DFT results

Formula & Symmetry & Functional & net spin moment [Bohr magnetons per atom] \\
\hline
Y$_2$Cu$_3$As$_4$ & P2$_1$/m & r2SCAN+rVV10 & 0.00 \\